Simulation summary

Crystal, Symmetry, Case, Functional, Remark, Result
MnAu5Al, No. 123, -, DFT (r2SCAN), -, density of states within about 0.4 eV of the Fermi level 0.307 states/eV per atom; largest spin moment on one atom 4.508 μB
stannite-type CuMn2InSe4, No. 121, -, DFT (LDA), -, theoretical band gap 0.66 eV
TiMoCo3Pt3, No. 115, -, PBEsol+DMFT, -, largest lasting moment of a d shell in the paramagnet 0.979 μB; largest instantaneous moment of a d shell 1.790 μB; mass enhancement of the quasiparticles 1.927
ordered Al0.5Ga0.5N, No. 156, under 3 GPa, DFT (r2SCAN), -, electron effective mass 0.25 m_e
TiCo2Al2, R3m, -2% uniaxial strain along [0001], PBEsol+DMFT, -, largest lasting moment of a d shell in the paramagnet 0.383 μB; largest instantaneous moment of a d shell 1.647 μB; mass enhancement of the quasiparticles 1.568
delta-NbN, -, under 1.5 GPa, hybrid DFT (HSE06), doubtful, density of states within about 0.2 eV of the Fermi level 0.378 states/eV per atom
C2H8CdI2N4Te2, P21/c, -, r2SCAN+D3(BJ), -, theoretical smallest direct gap 2.650 eV
Ni3Ag6InSb, No. 8, +1% axial strain along [010] at fixed cross-section, DFT (r2SCAN), -, density of states within about 0.4 eV of the Fermi level 0.498 states/eV per atom